DFT results

C20H16Cl4Cu4P4 in P-1, #2 was studied in r2SCAN+D3(BJ) (remark: doubtful), where its hole conductivity effective mass (directional harmonic mean) equals 5.833 mₑ.
Within rVV10, C6H5FN2 in P-1 (remark: doubtful) is found to have a hole conductivity effective mass (directional harmonic mean) of 4.394 mₑ.
Within PBEsol, CdMg3Te4 in Pmm2, #25 is found to have a hole conductivity effective mass (directional harmonic mean) of 0.345 mₑ, a Voigt–Reuss–Hill shear modulus of 12.16 GPa, an aggregate Young's modulus Y (VRH) of 32.92 GPa, a median ħω of optical transitions of 4.639 eV and a Hill-averaged Poisson ratio of 0.354.
Within r2SCAN+D3(BJ), Y3NbO7 in Cmcm, #63 is found to have a hole conductivity effective mass (directional harmonic mean) of 2.060 mₑ.
Within HSE06+D3, CH3F2NOS in P-1 (at 0.5 GPa) (remark: doubtful) is found to have a hole conductivity effective mass (directional harmonic mean) of 5.842 mₑ.
Within TASK, Sc2Sb4O8BrCl in I4/mmm, #139 is found to have a hole conductivity effective mass (directional harmonic mean) of 0.721 mₑ.
Mg2Zn6S5Se3 in P3m1, #156 was studied in PBEsol, where its hole conductivity effective mass (directional harmonic mean) equals 0.446 mₑ.
CoRh3Sb4S4 in R3, #146 (in the CoRh3As4S4 lattice) was studied in PBEsol, where its hole conductivity effective mass (directional harmonic mean) equals 0.362 mₑ.
Within r2SCAN+D3(BJ), C6H4Br2O2Se in Pc, #7 (remark: doubtful) is found to have a hole conductivity effective mass (directional harmonic mean) of 5.123 mₑ.
Mg2SnGeO4 in Cm, #8 was studied in r2SCAN, where its hole conductivity effective mass (directional harmonic mean) equals 0.791 mₑ.
Cs2CaZn2Te4 in C2/m, #12 was studied in r2SCAN (remark: doubtful), where its hole conductivity effective mass (directional harmonic mean) equals 0.545 mₑ.
zinc-blende beryllium telluride (biaxial ε∥ = +0.8%, (111) plane) was studied in r2SCAN, where its hole conductivity effective mass (directional harmonic mean) equals 0.300 mₑ, its strain energy Es equals 1.280 meV per atom and its mean biaxial stress (tension positive) equals 1.117 GPa.